Calculated properties

[HSE06+D3(BJ)] O vacancy near the interface of amorphous SiO2 on one-layer MoS2, at a depth of 5.5 Å in amorphous SiO2 from interface 2, 2-fold coordinated by Si (remark: one site in one model; shallow levels aren't counted): stable charge state across the band gap of monolayer MoS2 = 0.00 e
[r²SCAN+rVV10] O vacancy near the interface of amorphous Al2O3 on one-layer MoS2, at a depth of 2.8 Å in amorphous Al2O3 from interface 2, 3-fold coordinated by Al (remark: one site in one model; shallow levels aren't counted; a nearby site is lower; a lower state of another sort isn't counted; a lower structure may be missing): stable charge state across the band gap of monolayer MoS2 = 2 e
[HISS] V_O + 2H defect close to the a-HfO2/1L-MoS2 interface, 1.1 Å into the a-HfO2 from interface 1 (remark: one site in one model; shallow levels aren't counted; the passivant doesn't stay bonded at the defect; the defect moves or rebonds away from this site): stable charge state across the band gap of monolayer MoS2 = 4 e